Relaxed structures from a DFT study of Sb on Y's site in Y2O3 (Ia-3)

They can include metastable forms and reference structures, such as a clean host or a free molecule. Learned potentials proposed many of the starting structures, and made any amorphous part.

A periodic cell (O96SbY63, charge -2), relaxed in HSE06:
160
Lattice="0 -10.6089 -10.6089 -10.6089 10.6089 0 10.6089 0 -10.6089" pbc="T T T"
O 6.797 -6.687 -20.17
O 9.528 -9.131 -19.815
O 1.39 -1.053 -19.696
Y 7.613 -5.305 -18.567
Y -2.301 -0.004 -18.572
Y 5.305 -2.647 -18.207
Y -0.001 2.65 -18.235
O 9.23 -6.354 -17.405
O 3.925 -4.257 -17.402
O 1.384 1.051 -17.404
O 6.35 -6.795 -17.293
O 1.043 -3.808 -17.285
O -1.027 -1.485 -17.29
O 6.796 -3.925 -16.959
O 3.808 -1.373 -16.947
O -1.481 1.379 -16.947
Y 7.962 -7.617 -15.914
Y 0.008 -5.321 -15.889
Y 5.307 -5.303 -15.915
Y 2.651 -3 -15.915
Y -2.63 -2.31 -15.918
Y 0.007 0.003 -15.918
Y 2.651 2.303 -15.914
O 3.822 -6.669 -14.871
O -1.472 -3.914 -14.865
O 9.111 -3.929 -14.882
O 1.5 -1.378 -14.869
O -3.799 1.373 -14.858
O 4.266 -3.809 -14.537
O -4.179 -1.509 -14.527
O 6.322 -1.492 -14.541
O 1.049 1.489 -14.53
O -1.04 3.809 -14.533
O 3.991 -9.49 -14.448
O 6.691 -6.344 -14.434
O 1.393 -4.251 -14.422
O -1.35 -1.035 -14.42
O 3.924 1.037 -14.42
Y 5.33 -7.931 -13.596
Y 0.007 -2.653 -13.61
Y -2.299 -5.309 -13.252
Y 3.009 -5.304 -13.256
Y -2.98 0 -13.26
Y 2.306 0 -13.261
Y 7.586 0.001 -13.258
Y -2.296 5.309 -13.268
Y -5.338 -2.626 -12.957
Y 0.054 -8.009 -12.893
Y 5.302 -2.653 -12.913
Y 0.009 2.656 -12.913
O 1.398 -6.298 -12.099
O -3.928 -4.254 -12.095
O 6.673 -4.267 -12.111
O 3.922 -1.041 -12.105
O -1.364 1.05 -12.101
O 1.39 4.252 -12.097
O 4.279 -6.78 -11.987
O -1.042 -3.805 -11.988
O 1.049 -1.487 -11.994
O -4.238 1.501 -11.977
O 6.334 1.493 -11.982
O 4.266 3.811 -11.983
O -1.087 6.759 -12.007
O -6.601 -1.027 -11.943
O 3.818 -3.916 -11.651
O -3.792 -1.367 -11.65
O 6.784 -1.389 -11.653
O 1.5 1.381 -11.654
O -1.476 3.921 -11.656
O -1.489 -6.682 -11.638
O 1.255 -9.024 -11.333
Y 2.634 -7.594 -10.587
Y -5.295 -5.297 -10.616
Y 0.005 -5.304 -10.607
Y 5.305 -5.301 -10.605
Y -2.655 -2.996 -10.617
Y -7.97 -2.317 -10.58
Y 2.65 -2.303 -10.607
Y -5.257 0.019 -10.55
Y 0.005 -0.002 -10.606
Y 5.303 0 -10.607
Y -2.632 2.316 -10.608
Y 7.977 2.294 -10.609
Y 2.656 3.004 -10.604
Y 0.013 5.326 -10.63
Y -2.643 7.605 -10.618
O 1.494 -3.907 -9.565
O -1.484 -1.374 -9.581
O 3.814 1.381 -9.571
O -3.801 3.933 -9.57
O -6.761 1.4 -9.543
O 1.498 6.671 -9.539
O -1.514 9.209 -9.54
O 4.269 -1.5 -9.251
O 1.043 -6.739 -9.19
O -4.263 -3.812 -9.224
O -6.326 -1.47 -9.184
O -1.027 1.495 -9.242
O 1.043 3.819 -9.239
O -4.244 6.791 -9.235
O -1.382 -4.248 -9.112
O 1.381 -1.044 -9.127
O 6.674 1.035 -9.116
O -3.899 1.079 -9.099
O -6.664 4.285 -9.092
O 3.928 4.258 -9.115
O -1.369 6.339 -9.13
Y 0.003 -2.644 -8.279
Y 5.304 2.639 -8.296
Y -5.296 2.671 -8.297
Y 0 7.962 -8.306
Y -7.604 0.011 -7.963
Y -2.299 0.003 -7.957
Y 2.999 0.002 -7.953
Y -2.982 5.305 -7.958
Y 2.306 5.307 -7.956
Y 2.304 -5.282 -7.937
Y 0.002 2.657 -7.613
Y -5.294 7.95 -7.621
O -3.939 -1.034 -6.799
O 1.376 1.056 -6.839
O -1.365 4.276 -6.786
O -6.662 6.35 -6.788
O -3.917 9.547 -6.788
O 1.046 -3.84 -6.698
O -1.102 -1.477 -6.713
O -6.344 1.503 -6.678
O 4.263 1.467 -6.688
O -4.23 3.809 -6.689
O 3.83 -1.397 -6.422
O -1.535 1.409 -6.398
O 1.503 3.948 -6.375
O -3.793 6.676 -6.356
O -9.115 3.918 -6.336
Y -2.649 -2.293 -5.307
Y -5.306 0.005 -5.307
Y -0.036 0.063 -5.272
Y 2.617 2.332 -5.306
Y -2.636 3.01 -5.289
Y -10.588 5.32 -5.307
Y -5.295 5.285 -5.313
Y -5.334 10.537 -5.272
Y -7.901 7.648 -5.246
O 1.194 -1.552 -4.593
O -3.82 1.385 -4.262
O -6.789 3.895 -4.263
O 0.886 1.738 -4.126
O -1.084 3.865 -3.904
O -6.278 6.687 -3.913
O -1.441 -1.029 -3.806
O -3.929 4.251 -3.805
O -9.206 6.325 -3.799
Y 0 -2.626 -3.027
Y -5.303 2.651 -3
Sb -7.767 10.151 -2.989
Y -7.59 5.3 -2.656
O -1.413 1.02 -1.505
O -9.636 8.884 -1.263
O -6.795 6.689 -1.044
Y 0.035 -0.03 -0.065

A periodic cell (O96SbY63, charge -3, net moment 1 μB), relaxed in HSE06:
160
Lattice="0 -10.6089 -10.6089 -10.6089 10.6089 0 10.6089 0 -10.6089" pbc="T T T"
O 6.805 -6.69 -20.174
O 9.508 -9.127 -19.802
O 1.369 -1.069 -19.662
Y 7.606 -5.305 -18.566
Y -2.309 0.001 -18.566
Y 5.303 -2.635 -18.207
Y -0.002 2.65 -18.239
O 9.226 -6.352 -17.408
O 3.917 -4.249 -17.41
O 1.378 1.056 -17.395
O 6.34 -6.794 -17.298
O 1.03 -3.803 -17.278
O -1.028 -1.478 -17.287
O 6.805 -3.92 -16.958
O 3.809 -1.37 -16.914
O -1.483 1.383 -16.945
Y 7.951 -7.614 -15.911
Y -0.004 -5.313 -15.893
Y 5.3 -5.294 -15.91
Y 2.647 -2.996 -15.914
Y -2.628 -2.316 -15.924
Y 0.002 0.008 -15.917
Y 5.303 0.001 -15.91
Y 2.65 2.303 -15.917
O 3.778 -6.579 -14.895
O -1.48 -3.919 -14.863
O 9.119 -3.922 -14.879
O 1.495 -1.374 -14.867
O -3.765 1.36 -14.859
O 4.074 -9.247 -14.755
O -4.155 -1.551 -14.551
O 4.264 -3.777 -14.538
O 6.334 -1.49 -14.536
O 1.05 1.492 -14.53
O -1.043 3.81 -14.536
O 6.686 -6.336 -14.437
O 1.378 -4.241 -14.424
O -1.344 -1.038 -14.423
O 3.921 1.039 -14.416
Y 5.314 -7.937 -13.576
Y 0 -2.649 -13.608
Y -2.294 -5.317 -13.251
Y 3.002 -5.287 -13.262
Sb -7.294 0 -13.262
Y -2.977 0 -13.262
Y 2.304 0 -13.262
Y 7.591 0 -13.262
Y -2.294 5.317 -13.273
Y 0.049 -8.021 -12.897
Y -5.295 -2.673 -12.947
Y 5.304 -2.649 -12.913
Y 0 2.649 -12.916
O 1.395 -6.308 -12.116
O -3.922 -4.273 -12.087
O 6.675 -4.264 -12.111
O 3.921 -1.04 -12.108
O -1.344 1.037 -12.101
O 1.378 4.24 -12.1
O 4.284 -6.734 -11.998
O -1.043 -3.81 -11.988
O 1.05 -1.492 -11.994
O 6.334 1.49 -11.987
O -4.155 1.55 -11.973
O 4.264 3.776 -11.986
O -1.084 6.756 -12.002
O -6.535 -1.363 -11.769
O -3.765 -1.361 -11.665
O 6.788 -1.389 -11.654
O 1.495 1.373 -11.657
O -1.48 3.919 -11.661
O -1.49 -6.687 -11.645
O 3.824 -3.901 -11.646
O 1.173 -9.005 -11.288
Y 2.656 -7.64 -10.636
Y 0.012 -5.321 -10.611
Y 5.3 -5.299 -10.606
Y -2.658 -2.995 -10.613
Y 2.65 -2.304 -10.607
Y 0.002 -0.009 -10.607
Y 5.303 -0.001 -10.614
Y -5.321 0.053 -10.633
Y -2.628 2.315 -10.6
Y 7.976 2.289 -10.612
Y 2.647 2.995 -10.61
Y -0.004 5.313 -10.63
Y 5.3 5.294 -10.614
Y -2.645 7.601 -10.62
Y -8 -2.366 -10.549
O 1.494 -3.916 -9.576
O -1.483 -1.384 -9.579
O 3.809 1.369 -9.609
O -3.804 3.933 -9.561
O -6.779 1.398 -9.517
O 1.458 6.639 -9.515
O -1.537 9.203 -9.524
O 1.048 -6.751 -9.201
O -4.269 -3.815 -9.225
O 4.266 -1.501 -9.247
O -1.027 1.477 -9.237
O 1.03 3.803 -9.246
O -4.252 6.796 -9.233
O -1.383 -4.257 -9.116
O -6.349 -1.455 -9.125
O 1.378 -1.057 -9.129
O 6.672 1.029 -9.129
O -3.916 1.066 -9.112
O 3.917 4.248 -9.114
O -6.667 4.269 -9.111
O -1.388 6.33 -9.128
Y -0.002 -2.651 -8.285
Y 5.303 2.634 -8.317
Y -5.3 2.656 -8.299
Y -0.02 7.954 -8.295
Y 2.305 -5.305 -7.957
Y -7.605 -0.001 -7.953
Y -2.31 -0.001 -7.958
Y 3.004 0 -7.962
Y -3.002 5.304 -7.957
Y 2.297 5.304 -7.957
Y -0.02 2.655 -7.62
Y -5.3 7.952 -7.615
O 1.369 1.069 -6.861
O -3.937 -1.03 -6.786
O 4.26 1.454 -6.79
O -1.388 4.278 -6.787
O -6.667 6.34 -6.803
O -3.916 9.543 -6.803
O 1.048 -3.858 -6.714
O -1.101 -1.482 -6.722
O -6.343 1.501 -6.667
O -4.252 3.812 -6.681
O 3.83 -1.399 -6.397
O -1.537 1.405 -6.391
O 1.458 3.97 -6.399
O -3.804 6.675 -6.353
O -9.115 3.916 -6.339
Y 2.609 2.365 -5.366
Y 0.012 -5.289 -5.304
Y -2.633 -2.29 -5.303
Y 0.013 0.045 -5.264
Y -2.645 3.007 -5.295
Y -5.309 5.298 -5.309
Y -7.953 7.639 -5.279
Y -5.32 10.555 -5.283
O 1.173 -1.605 -4.627
O -3.821 1.388 -4.26
O -6.785 3.9 -4.269
O 0.942 1.701 -4.091
O -1.084 3.853 -3.913
O -6.325 6.733 -3.917
O -1.427 -1.014 -3.804
O -3.934 4.263 -3.804
O -9.214 6.307 -3.799
Y 0.049 -2.589 -3.018
Y -5.305 2.649 -3.002
Y -7.607 5.287 -2.653
O -1.427 1.014 -1.502
O -9.667 8.907 -1.214
O -6.831 6.578 -1.02
Y -10.596 10.564 -0.042
